Simulation summary

gas-phase EI fragmentation C$_2$H$_3$F + e⁻ → [C$_2$H$_3$]⁺ + F + 2e⁻, parent molecule: fluoroethylene
functional: ωB97M-V//ωB97X-D3(BJ)
thermodynamic threshold (T = 0 K): 13.81 eV

pair of neutral Na and Mn atoms in vacuum, lowest-energy electronic solution found, classical scattering integral over the repulsive part of the pair potential, energy as E$_{CM}$
functional: scalar-relativistic Hartree-Fock
remark: not checked against measurements
momentum-transfer cross section at 100 eV: 2.92 Å²
momentum-transfer cross section at 300 eV: 1.55 Å²
momentum-transfer cross section at 1000 eV: 0.700 Å²
momentum-transfer cross section at 3000 eV: 0.319 Å²

gas-phase dissociation MeCp → C6H6 (SMILES CC1=CC=C[C]1) + H, parent molecule: methylcyclopentadienyl radical
functional: CCSD(T)//ωB97X-D3(BJ)
remark: not checked against measurements
D_0: 4.85 eV

Si–O bond cleavage by HF in the low-k organosilicate cluster model Si(CH$_3$)$_2$F-OSiH$_3$ in aqueous solution, plus 3 explicit H2O, etchant conc. 1 M, proceeding associatively
functional: LC-ωPBE-D3(BJ)/SMD//B3LYP-D4
remark: this method missed its lab check
maximum Gibbs energy rise from the reactants or any minimum to a later transition state at 25 °C: 71.7 kJ mol⁻¹
log10 of the Eyring rate constant per bond (s⁻¹) at 25 °C and 1 M etchant: 0.2

gas-phase dissociative electron attachment e⁻ + TaO(OMe) → Ta(OMe) + O⁻
functional: ωB97M-V//ωB97X-D3(BJ)
remark: not checked against measurements; spin-contaminated
thermodynamic threshold (T = 0 K): 6.53 eV

Ti at the Σ11 (113)[1-10] symmetric tilt grain boundary in fcc Cu, substituting for Cu, 4.72 solute atoms per nm²
functional: r2SCAN
closest Ti-Cu approach: 2.54 Å
Bader partial charge on the Ti solute: 1.39 e
change in grain boundary normal expansion with respect to the clean boundary: 0.17 Å

amorphous HfO2 and amorphous SiO2 between TiN(001) electrodes with 1.7 more O per nm², O atom (bonded to 3 Hf at 2.01 to 2.36 Å; 2.8 Å from the defect's centre; 4.3 Å into the amorphous HfO2 from the electrode's outer plane) at C on O's site (2.1 Å into the amorphous HfO2 from the electrode's outer plane) in a stack
functional: r2SCAN ΔSCF
remark: atoms' shifts narrowly missed their lab check; one small model of the interface; includes a wider rearrangement of the stack
defect-induced shift in the O 1s binding energy of the same atom: -0.36 eV

O-bound (ethylcyclopentadienyl)ruthenium fragment from the reaction of (EtCp)2Ru with surface O-H (byproduct EtCpH) on amorphous TiO$_2$ having 4.1 OH per nm², H2 adsorbed, supercell area of 1.46 nm²
functional: r2SCAN+rVV10
remark: not checked against measurements; includes a rearrangement of the surface; one patch of a glass that a learned potential made; the adsorbed molecule has a nearly broken bond
molecular adsorption energy, E(surface + molecule) − E(surface) − E(molecule): -0.34 eV

amorphous InGaZnO4, O atom (neighbours Zn at 1.96 Å (which has 4 O), In at 2.18 Å (4 O), In at 2.19 Å (3 O), In at 2.22 Å (5 O); 3.36 Å from the defect) at an O vacancy holding one H (charge 0; as H on metal; the missing O was bonded to 2 In and 1 Zn; nearest metals In at 1.9 Å, In at 2.2 Å, Zn at 2.4 Å, Ga at 3.4 Å and Ga at 3.6 Å)
functional: LAK on r2SCAN geometries
remark: a learned potential made the glass; it may ionize in a larger cell; this form is never the stable one in HSE06
site-projected s spin magnetisation (PAW sphere): 0.010 electrons
p-orbital spin population in the atom's PAW sphere: 0.064 electrons

gas-phase reaction Cu(OH) → Cu + OH
functional: ωB97M-V//PBE0-D3(BJ)
remark: not checked against measurements
bond-breaking enthalpy at 298 K: 312.6 kJ mol⁻¹
free energy change ΔG for the reaction at 298 K, 1 bar: 281 kJ mol⁻¹
free energy change ΔG for the reaction at 500 K, 1 bar: 259 kJ mol⁻¹
free energy change ΔG for the reaction at 700 K, 1 bar: 237 kJ mol⁻¹

bare ruthenium(0001), H2 adsorbed on a full inhibitor layer of trimethoxy(propyl)silane (bound by Si(nPr)(OMe)3 → SiC6H15O3* + ½ H2; 1.9 per nm²), supercell area of 1.57 nm²
functional: r2SCAN+rVV10
remark: the adsorbed molecule has a nearly broken bond; the reference surface relaxed to a lower form
d(H_ads–Ru_surf), shortest: 1.69 Å
adsorption-induced strain of the molecule's most stretched H–H bond: 26 %
adsorbate net charge from Bader analysis: -0.08 e

AlEt3 adsorbed on AlN(0001), with NH2 on three in four of the top Al atoms and NH3 on the rest, coverage 1.00 per nm², intact
functional: r2SCAN+rVV10
remark: the slab has an unscreened polarization field
distortion energy of the surface on adsorption: 0.45 eV
adsorbate deformation energy: 0.67 eV
adsorbate-surface interaction energy relative to the deformed fragments: -2.36 eV
adsorption energy contribution from nonlocal vdW correlation: -0.55 eV

gaseous RhCp(C4H6), name: (butadiene)(cyclopentadienyl)rhodium
functional: PBE0-D3(BJ)//ωB97X-D3(BJ)
remark: not checked against measurements
ionisation energy (vertical): 7.18 eV
adiabatic ionization energy: 6.73 eV

amorphous In-Ga-Zn-O (In:Ga:Zn = 1:3:6), O atom (bonded to 1 In and 3 Zn at 1.89 to 2.22 Å), defect-free quenched configuration #3
functional: LAK on r2SCAN geometries
remark: such values missed their lab check; a learned potential made the glass
¹⁷O quadrupolar coupling constant C_Q: 1.86 MHz

gaseous Nb(NMe2)5⁺, doublet, cation of: pentakis(dimethylamido)niobium
functional: ωB97X-D3(BJ)
smallest niobium–nitrogen internuclear separation (central atom to ligand): 1.944 Å
longest Nb–N distance from the central atom to a ligand: 2.356 Å
minimum N-Nb-N angle: 80 °
maximum N-Nb-N angle: 173 °

AlClF2 adsorbed on Al/Ir-terminated IrAl(110)
functional: r2SCAN+rVV10//rev-vdW-DF2
remark: the same calculation in rev-vdW-DF2 missed its lab check
chemisorption or physisorption energy (negative if bound): -2.47 eV
formation energy referenced to solid Al and gas-phase HCl, HF and H$_2$: -6.05 eV

bare (100) face of TiN, reaction WF6 → WF5* + F* at a full inhibitor layer of butanethiol (bound by BuSH → C4H9S* + ½ H2; 5.6 per nm²), supercell area of 1.78 nm²
functional: r2SCAN+rVV10
remark: not checked against measurements; other bonds change too; the inhibitors move aside, over an unknown barrier; the reference layer relaxed to a lower form
reaction energy before product desorption, relative to the separated reactants: -0.53 eV

gas-phase reaction B(allyl)Cl2 → BCl2 + allyl
functional: a collision-limit estimate on PBE0-D3(BJ)
remark: not checked against measurements
log10 of an upper bound on the high-pressure rate constant in s⁻¹ at 200 °C: -20.6
log10 of an upper bound on the high-pressure rate constant in s⁻¹ at 300 °C: -13.8
log10 of an upper bound on the high-pressure rate constant in s⁻¹ at 400 °C: -8.9

a Si dangling bond (backed by three N) near the interface of Si3N4 on the polar faces of GaN, 1.0 Å into the amorphous Si3N4 from interface 2, the N face, (000-1), of GaN against Si3N4, total charge 0, reaction: Si-H + H2O → Si-OH + H2
functional: r2SCAN
remark: one path at one site in one model; only H's modes are counted; not checked against measurements
zero-point energy correction to the forward activation energy, with hydrogen: -0.173 eV
zero-point vibrational energy (ZPVE) correction to the forward barrier height, deuterium case: -0.122 eV
zero-point vibrational energy correction to the reverse activation barrier, ordinary hydrogen (¹H): -0.046 eV
ZPE(transition state) − ZPE(final state) for deuterium: -0.032 eV
ΔZPE of reaction for H: -0.127 eV
ZPE correction to the reaction energy (D): -0.090 eV

the gas-phase dissociation MgCl(NMe2)⁻ → MgCl + NMe2⁻
functional: ωB97M-V//ωB97X-D3(BJ)
remark: not checked against measurements
0 K dissociation energy: 3.07 eV

Ti$_2$N in P4$_2$/mnm, Ti-site Ru
functional: r2SCAN
remark: not checked against measurements
defect formation energy of dissolved Ru, chemical potentials fixed by bulk Ru and bulk Ti: 1.98 eV

gas-phase reaction Ti(CH3)2Cp2 → Ti(CH3)Cp2 + CH3
functional: PBE0-D3(BJ)
reaction enthalpy Δ$_r$H at T = 298 K: 165.7 kJ mol⁻¹
entropy of reaction at 298 K and 1 bar: 180 J/(mol K)

HfO$_2$ (polar orthorhombic Pca2₁) doped with Ca on 3.12% of the cation sublattice and charge-balanced by vacancies on 1.56% of O sites, (111) thin film under +3% epitaxial strain, equal biaxial, one Hf$_{31}$CaO$_{63}$ SQS supercell, single-domain, Cartesian 1 along the longest lattice vector of the polar cell, 3 along +P with fluorite as the zero of polarization
functional: r2SCAN+rVV10
remark: not checked against measurements
elastic constant C$_{11}$: 232 GPa
elastic constant C$_{22}$: 370 GPa
elastic constant C$_{33}$: 374 GPa
elastic constant C$_{23}$: 108 GPa
elastic constant C$_{13}$: 55 GPa
elastic constant C$_{12}$: 86 GPa

reaction RuH* + H* → Ru* + H2* on Ru/Si-terminated CsCl-type RuSi(110)
functional: rev-vdW-DF2
remark: this method puts whole depositions too far uphill
reaction energy E$_{rxn}$, non-interacting separate adsorbates: 0.35 eV

zinc-blende Si$_{0.5}$Ge$_{0.5}$, Si-site Y, ordered compound, not a random alloy, M$_{tot}$(q = +1) = 0 μB, M$_{tot}$(q = 0) = 1 μB
functional: HISS
remark: such values missed their lab check
structural relaxation energy of the q = 0 state from the atomic positions of the q = +1 state: 0.21 eV

a-HfO$_2$ surface after ligand exchange of 0.8 OH/nm² by F, starting from 6.7 OH/nm², reaction OH(surface) + 1/2 F2(g) → F(surface) + 1/2 O2(g) + 1/2 H2(g), cell area 1.20 nm²
functional: rev-vdW-DF2//r2SCAN+rVV10
remark: not checked against measurements; one patch of a glass that a learned potential made
avg. reaction energy, zero to current coverage: -1.00 eV

(110) surface of silicon with every outermost atom terminated by a single hydrogen atom, etch step (*Si)(*SiH)2Si(OH) + H2O(g) → (*Si)(*SiH)Si(OH)2 + *SiH2 (H2O breaking the Si-Si chain bond), in-plane cell area of 1.25 nm²
functional: r2SCAN+rVV10
remark: not checked against measurements
pre-reaction adsorption energy (negative = favorable): -0.37 eV
ΔE (separated reactants → product): 0.22 eV
energy of reaction from isolated reactants to product at the most favorable site sampled: 0.10 eV

hydroxylated monoclinic ZrO2(-111), with 4.5 bridging OH per nm², reaction Ru(tmm)(CO)3 → Ru(tmm)(CO)2* + CO (Ru(tmm)(CO)3 = tricarbonyl(trimethylenemethane)ruthenium) at a full inhibitor layer of butanal (bound by butanal + H* → C4H9O*; 3.0 per nm²), less one molecule per cell,, 1.33 nm² cell, gas at 10 Pa
functional: transition-state theory on optB88-vdW//r2SCAN+rVV10
remark: not checked against measurements; with estimated vibrations
Arrhenius E$_a$ of the reaction from the adsorbed state at 250 °C: 1.84 eV
log10 of the rate constant from the adsorbed state in s⁻¹ at 250 °C: -4.7
log10(k_−1/s⁻¹) for the reverse step at 250 °C: 11.5
base-10 logarithm of the reactive sticking coefficient, 250 °C: -12.7

clean (111) surface of aluminum, Mo atom (in C5MoO5; bonded to 5 C, and to 3 Al of the surface) of the adsorbed product of the step Mo(CO)6 → Mo(CO)5* + CO*, adsorbed at an areal density of 0.91/nm²
functional: RPBE ΔSCF on r2SCAN+rVV10 geometries
remark: not checked against measurements; the product may have lower forms; less sure for a transition metal in a compound
Mo 3d5/2 binding energy plus the adsorbate-free surface's work function minus the 3d5/2 binding energy of Mo bonded to 6 C in gaseous molybdenum hexacarbonyl: -2.35 eV

a-SiO$_2$ with a surface OH coverage of 4.1 per nm², reaction [C2F3O2]* + MoCl5 → Cl* + [C2F3O2]MoCl4 at a full inhibitor layer of CF3COOH (bound by CF3COOH + OH* → C2O2F3* + H2O; 3.4 per nm²), lateral cell area 1.45 nm², under 10 Pa of gas
functional: transition-state theory on optB88-vdW//r2SCAN+rVV10
remark: not checked against measurements; one patch of a glass that a learned potential made; the slab has a lower form; with estimated vibrations
log10 of the net turnover frequency in s⁻¹ at 250 °C, neglecting competing reactions: -10.0
log10 of the net turnover frequency in s⁻¹ at 400 °C, neglecting competing reactions: -7.9
log10 of the net turnover frequency in s⁻¹ at 550 °C, neglecting competing reactions: -6.6

gas-phase dissociation SiI(OMe)3⁺ → Si(OMe)3 + I⁺
functional: ωB97M-V//ωB97X-D3(BJ)
remark: not checked against measurements
0 K dissociation energy: 5.03 eV

ordered Na$_{0.5}$Li$_{2.5}$Sn$_2$ in R3m, cell and coordinates from the r²SCAN meta-GGA
functional: LAK
mean Fermi velocity v$_F$: 5.71 ×10⁵ m/s